First-principles data

We ran scalar-relativistic r²SCAN on an isolated pair of neutral Ni and W atoms (lowest electronic state found, the interaction energy over the bare nuclei's repulsion) (remark: not checked against measurements) and found that its screening function (0.35 Å apart) is 0.0867, its screening function (0.4 Å apart) is 0.0667, its screening function (0.45 Å apart) is 0.0522, its screening function (0.5 Å apart) is 0.0416, its screening function (0.6 Å apart) is 0.0266 and its screening function (0.7 Å apart) is 0.0168.

When an isolated pair of neutral Sn and Lu atoms (lowest electronic state found, the interaction energy over the bare nuclei's repulsion) is calculated with scalar-relativistic r²SCAN (remark: not checked against measurements), the screening function (1.5 Å apart) is 0.000987, the screening function (1.6 Å apart) is 0.000696, the screening function (1.8 Å apart) is 0.000328, the screening function (2 Å apart) is 0.000129, the screening function (2.2 Å apart) is 9.96e-06 and the screening function (2.4 Å apart) is -6.24e-05.

When an isolated B⁰–Se⁰ atom pair (lowest electronic state found, the interaction energy over the bare nuclei's repulsion) is calculated with scalar-relativistic r²SCAN (remark: not checked against measurements), the screening function (0.1 Å apart) is 0.481, the screening function (0.125 Å apart) is 0.416, the screening function (0.15 Å apart) is 0.360, the screening function (0.2 Å apart) is 0.274, the screening function (0.25 Å apart) is 0.215 and the screening function (0.3 Å apart) is 0.175.

We ran scalar-relativistic r²SCAN on an isolated C⁰–Re⁰ atom pair (lowest electronic state found, the interaction energy over the bare nuclei's repulsion) (remark: not checked against measurements) and found that its screening function (0.2 Å apart) is 0.220, its screening function (0.25 Å apart) is 0.168, its screening function (0.3 Å apart) is 0.131, its screening function (0.35 Å apart) is 0.103, its screening function (0.4 Å apart) is 0.0817 and its screening function (0.45 Å apart) is 0.0652.

We ran scalar-relativistic r²SCAN on an isolated Zn⁰–Mo⁰ atom pair (lowest electronic state found, the interaction energy over the bare nuclei's repulsion) (remark: not checked against measurements) and found that its screening function (2.2 Å apart) is 5.78e-05, its screening function (2.4 Å apart) is -2.26e-05 and its screening function (2.6 Å apart) is -5.79e-05.

When an isolated pair of neutral V and Hg atoms (lowest electronic state found, the interaction energy over the bare nuclei's repulsion) is calculated with scalar-relativistic r²SCAN (remark: not checked against measurements; r2SCAN's free V atom has a configuration that isn't the lowest in CCSD(T)), the screening function (1 Å apart) is 0.00644, the screening function (1.1 Å apart) is 0.00460, the screening function (1.2 Å apart) is 0.00331, the screening function (1.3 Å apart) is 0.00240, the screening function (1.4 Å apart) is 0.00174 and the screening function (1.5 Å apart) is 0.00125.

We ran scalar-relativistic r²SCAN on an isolated pair of neutral Nb and Pd atoms (lowest electronic state found, the interaction energy over the bare nuclei's repulsion) (remark: not checked against measurements) and found that its screening function (2.2 Å apart) is -0.000213.

We ran scalar-relativistic r²SCAN on an isolated Se⁰–Pd⁰ atom pair (lowest electronic state found, the interaction energy over the bare nuclei's repulsion) (remark: not checked against measurements) and found that its screening function (0.3 Å apart) is 0.128, its screening function (0.4 Å apart) is 0.0804, its screening function (0.45 Å apart) is 0.0647, its screening function (0.5 Å apart) is 0.0511, its screening function (0.6 Å apart) is 0.0332 and its screening function (0.7 Å apart) is 0.0229.

We ran scalar-relativistic r²SCAN on an isolated Sn⁰–Ba⁰ atom pair (lowest electronic state found, the interaction energy over the bare nuclei's repulsion) (remark: not checked against measurements) and found that its screening function (2.4 Å apart) is 1.68e-05, its screening function (2.6 Å apart) is -5.85e-05 and its screening function (2.8 Å apart) is -0.000102.

We ran scalar-relativistic r²SCAN on an isolated pair of neutral Al and Cl atoms (lowest electronic state found, the interaction energy over the bare nuclei's repulsion) (remark: not checked against measurements) and found that its screening function (1.5 Å apart) is 0.00129, its screening function (1.6 Å apart) is -0.000284 and its screening function (1.8 Å apart) is -0.00223.

We ran scalar-relativistic r²SCAN on an isolated pair of neutral As and Zr atoms (lowest electronic state found, the interaction energy over the bare nuclei's repulsion) (remark: not checked against measurements) and found that its screening function (0.3 Å apart) is 0.133, its screening function (0.35 Å apart) is 0.104, its screening function (0.4 Å apart) is 0.0825, its screening function (0.45 Å apart) is 0.0666, its screening function (0.5 Å apart) is 0.0549 and its screening function (0.6 Å apart) is 0.0352.

When an isolated Zr⁰–Cs⁰ atom pair (lowest electronic state found, the interaction energy over the bare nuclei's repulsion) is calculated with scalar-relativistic r²SCAN (remark: not checked against measurements), the screening function (0.35 Å apart) is 0.0933, the screening function (0.4 Å apart) is 0.0732, the screening function (0.45 Å apart) is 0.0592, the screening function (0.5 Å apart) is 0.0490, the screening function (0.6 Å apart) is 0.0339 and the screening function (0.7 Å apart) is 0.0232.

When an isolated pair of neutral Kr and Zr atoms (lowest electronic state found, the interaction energy over the bare nuclei's repulsion) is calculated with scalar-relativistic r²SCAN (remark: not checked against measurements; r2SCAN's free Zr atom has a configuration that isn't the lowest in CCSD(T)), the screening function (1 Å apart) is 0.00946, the screening function (1.1 Å apart) is 0.00706, the screening function (1.2 Å apart) is 0.00529, the screening function (1.3 Å apart) is 0.00391, the screening function (1.4 Å apart) is 0.00290 and the screening function (1.5 Å apart) is 0.00215.

We ran scalar-relativistic r²SCAN on an isolated C⁰–Zr⁰ atom pair (lowest electronic state found, the interaction energy over the bare nuclei's repulsion) (remark: not checked against measurements; r2SCAN's free Zr atom has a configuration that isn't the lowest in CCSD(T)) and found that its screening function (1.3 Å apart) is 0.000916, its screening function (1.4 Å apart) is -0.000453 and its screening function (1.5 Å apart) is -0.00136.

We ran scalar-relativistic r²SCAN on an isolated Rh⁰–Pt⁰ atom pair (lowest electronic state found, the interaction energy over the bare nuclei's repulsion) (remark: not checked against measurements; lacks spin-orbit coupling, which matters here) and found that its screening function (1.1 Å apart) is 0.00338, its screening function (1.2 Å apart) is 0.00229, its screening function (1.3 Å apart) is 0.00154, its screening function (1.4 Å apart) is 0.000992, its screening function (1.5 Å apart) is 0.000614 and its screening function (1.6 Å apart) is 0.000354.

When an isolated N⁰–Sc⁰ atom pair (lowest electronic state found, the interaction energy over the bare nuclei's repulsion) is calculated with scalar-relativistic r²SCAN (remark: not checked against measurements), the screening function (0.1 Å apart) is 0.509, the screening function (0.125 Å apart) is 0.446, the screening function (0.15 Å apart) is 0.395, the screening function (0.2 Å apart) is 0.309, the screening function (0.25 Å apart) is 0.242 and the screening function (0.3 Å apart) is 0.192.

When an isolated N⁰–Bi⁰ atom pair (lowest electronic state found, the interaction energy over the bare nuclei's repulsion) is calculated with scalar-relativistic r²SCAN (remark: not checked against measurements; lacks spin-orbit coupling, which matters here), the screening function (0.8 Å apart) is 0.0185, the screening function (0.9 Å apart) is 0.0131, the screening function (1 Å apart) is 0.00927, the screening function (1.1 Å apart) is 0.00639, the screening function (1.2 Å apart) is 0.00416 and the screening function (1.3 Å apart) is 0.00253.

When an isolated pair of neutral Al and Tl atoms (lowest electronic state found, the interaction energy over the bare nuclei's repulsion) is calculated with scalar-relativistic r²SCAN (remark: not checked against measurements), the screening function (0.25 Å apart) is 0.163, the screening function (0.3 Å apart) is 0.126, the screening function (0.35 Å apart) is 0.0988, the screening function (0.4 Å apart) is 0.0790, the screening function (0.45 Å apart) is 0.0634 and the screening function (0.5 Å apart) is 0.0512.

When an isolated Be⁰–Ir⁰ atom pair (lowest electronic state found, the interaction energy over the bare nuclei's repulsion) is calculated with scalar-relativistic r²SCAN (remark: not checked against measurements), the screening function (0.45 Å apart) is 0.0680, the screening function (0.5 Å apart) is 0.0550 and the screening function (0.6 Å apart) is 0.0370.

We ran scalar-relativistic r²SCAN on an isolated Li⁰–Os⁰ atom pair (lowest electronic state found, the interaction energy over the bare nuclei's repulsion) (remark: not checked against measurements; lacks spin-orbit coupling, which matters here) and found that its screening function (0.7 Å apart) is 0.0259, its screening function (0.8 Å apart) is 0.0178, its screening function (0.9 Å apart) is 0.0121, its screening function (1 Å apart) is 0.00823, its screening function (1.1 Å apart) is 0.00561 and its screening function (1.2 Å apart) is 0.00391.

When an isolated Mg⁰–Mg⁰ atom pair (lowest electronic state found, the interaction energy over the bare nuclei's repulsion) is calculated with scalar-relativistic r²SCAN (remark: not checked against measurements), the screening function (0.1 Å apart) is 0.519, the screening function (0.125 Å apart) is 0.456, the screening function (0.15 Å apart) is 0.405, the screening function (0.2 Å apart) is 0.323, the screening function (0.25 Å apart) is 0.256 and the screening function (0.3 Å apart) is 0.204.

We ran scalar-relativistic r²SCAN on an isolated pair of neutral Ag and Pt atoms (lowest electronic state found, the interaction energy over the bare nuclei's repulsion) (remark: not checked against measurements; lacks spin-orbit coupling, which matters here) and found that its screening function (1.8 Å apart) is 0.000191, its screening function (2 Å apart) is 1.75e-05, its screening function (2.2 Å apart) is -6.3e-05 and its screening function (2.4 Å apart) is -0.000100.

When an isolated Ar⁰–Mn⁰ atom pair (lowest electronic state found, the interaction energy over the bare nuclei's repulsion) is calculated with scalar-relativistic r²SCAN (remark: not checked against measurements), the screening function (0.5 Å apart) is 0.0688, the screening function (0.6 Å apart) is 0.0483, the screening function (0.7 Å apart) is 0.0323, the screening function (0.8 Å apart) is 0.0215, the screening function (0.9 Å apart) is 0.0151 and the screening function (1 Å apart) is 0.0113.

When an isolated pair of neutral Ti and Xe atoms (lowest electronic state found, the interaction energy over the bare nuclei's repulsion) is calculated with scalar-relativistic r²SCAN (remark: not checked against measurements; r2SCAN's free Ti atom has a configuration that isn't the lowest in CCSD(T)), the screening function (2.8 Å apart) is 1.98e-05 and the screening function (3 Å apart) is 2.02e-06.

When an isolated Ru⁰–Ir⁰ atom pair (lowest electronic state found, the interaction energy over the bare nuclei's repulsion) is calculated with scalar-relativistic r²SCAN (remark: not checked against measurements; lacks spin-orbit coupling, which matters here), the screening function (1.1 Å apart) is 0.00324, the screening function (1.2 Å apart) is 0.00210, the screening function (1.3 Å apart) is 0.00132, the screening function (1.4 Å apart) is 0.000798, the screening function (1.5 Å apart) is 0.000449 and the screening function (1.6 Å apart) is 0.000221.

When an isolated Na⁰–Ti⁰ atom pair (lowest electronic state found, the interaction energy over the bare nuclei's repulsion) is calculated with scalar-relativistic r²SCAN (remark: not checked against measurements; r2SCAN's free Ti atom has a configuration that isn't the lowest in CCSD(T)), the screening function (2.2 Å apart) is 0.000209, the screening function (2.4 Å apart) is -9.14e-05 and the screening function (2.6 Å apart) is -0.000302.

When an isolated Co⁰–I⁰ atom pair (lowest electronic state found, the interaction energy over the bare nuclei's repulsion) is calculated with scalar-relativistic r²SCAN (remark: not checked against measurements), the screening function (0.7 Å apart) is 0.0226, the screening function (0.8 Å apart) is 0.0159 and the screening function (0.9 Å apart) is 0.0111.

We ran scalar-relativistic r²SCAN on an isolated pair of neutral He and Hf atoms (lowest electronic state found, the interaction energy over the bare nuclei's repulsion) (remark: not checked against measurements; lacks spin-orbit coupling, which matters here) and found that its screening function (3.25 Å apart) is 0.000120.

We ran scalar-relativistic r²SCAN on an isolated Li⁰–Mg⁰ atom pair (lowest electronic state found, the interaction energy over the bare nuclei's repulsion) (remark: not checked against measurements) and found that its screening function (0.6 Å apart) is 0.0992, its screening function (0.7 Å apart) is 0.0710, its screening function (0.8 Å apart) is 0.0517, its screening function (0.9 Å apart) is 0.0388, its screening function (1 Å apart) is 0.0302 and its screening function (1.1 Å apart) is 0.0243.

We ran scalar-relativistic r²SCAN on an isolated Cl⁰–Bi⁰ atom pair (lowest electronic state found, the interaction energy over the bare nuclei's repulsion) (remark: not checked against measurements) and found that its screening function (0.7 Å apart) is 0.0240, its screening function (0.8 Å apart) is 0.0168 and its screening function (0.9 Å apart) is 0.0120.

We ran scalar-relativistic r²SCAN on an isolated Kr⁰–Ir⁰ atom pair (lowest electronic state found, the interaction energy over the bare nuclei's repulsion) (remark: not checked against measurements; lacks spin-orbit coupling, which matters here) and found that its screening function (1.8 Å apart) is 0.000267, its screening function (2 Å apart) is 0.000106, its screening function (2.2 Å apart) is 4.88e-05, its screening function (2.4 Å apart) is 2.43e-05, its screening function (2.6 Å apart) is 5.48e-06 and its screening function (2.8 Å apart) is -2.32e-06.

We ran scalar-relativistic r²SCAN on an isolated Se⁰–Ru⁰ atom pair (lowest electronic state found, the interaction energy over the bare nuclei's repulsion) (remark: not checked against measurements) and found that its screening function (1.3 Å apart) is 0.00239, its screening function (1.4 Å apart) is 0.00152, its screening function (1.5 Å apart) is 0.000909, its screening function (1.6 Å apart) is 0.000487, its screening function (1.8 Å apart) is -4.2e-05 and its screening function (2 Å apart) is -0.000299.